When OsRuSb4 [P2/m] is calculated with PET-MAD-S 1.6 (machine-learned potential), the lowest zone-centre optic mode frequency (negative when imaginary) is 94.94 1/cm.
When fergusonite lutetium niobate (+1% (001) biaxial strain) is calculated with PET-MAD-S 1.6 (machine-learned potential), the lowest zone-centre optic mode frequency (negative when imaginary) is 103.8 1/cm.
We ran LDA on In2Se (indium(I) selenide) [P-3m1] and found that its lowest zone-centre optic mode frequency (negative when imaginary) is 94.56 1/cm.
We ran MACE-MPA-0 (machine-learned potential) on delafossite ScCuO2 [R-3m] (+1% (11-20) biaxial strain) and found that its lowest zone-centre optic mode frequency (negative when imaginary) is 124.1 1/cm.
When defect chalcopyrite zinc aluminum telluride is calculated with PBEsol, the lowest zone-centre optic mode frequency (negative when imaginary) is 60.60 1/cm, the κl,avg (300 K) is 4.519 W/m-K, the κL (⊥ c, 300 K) is 4.340 W/m-K, the c-axis lattice thermal conductivity at 300 K is 4.877 W/m-K and the average lattice thermal conductivity of the isotopically pure crystal at 300 K is 4.639 W/m-K.
We ran r²SCAN on LaCo [R-3m] and found that its lowest zone-centre optic mode frequency (negative when imaginary) is 25.55 1/cm.
When Fr2MoAgCl6 [Fm-3m] (on the lattice of Fr2MoAgBr6) is calculated with PBEsol, the lowest zone-centre optic mode frequency (negative when imaginary) is -33.01 1/cm.
When Si4CGe3 [P-4m2] is calculated with PBEsol, the lowest zone-centre optic mode frequency (negative when imaginary) is 75.81 1/cm.
When Ti3In [I4/mmm] (uniaxial strain ∥ [001]: +2%, transverse dimensions constant) is calculated with r²SCAN, the lowest zone-centre optic mode frequency (negative when imaginary) is 125.6 1/cm.
When TiTaRuAl5 [P4/mmm] is calculated with PBEsol, the lowest zone-centre optic mode frequency (negative when imaginary) is 74.86 1/cm.
When MgNi2Al [P4/mmm] (+1.5% uniaxial strain parallel to [110]) is calculated with r²SCAN, the lowest zone-centre optic mode frequency (negative when imaginary) is 170.8 1/cm.
We ran PBEsol on Sc2S3 (scandium(III) sulfide) [C2/m] (-0.75% uniaxial strain parallel to [010]) and found that its lowest zone-centre optic mode frequency (negative when imaginary) is 81.14 1/cm.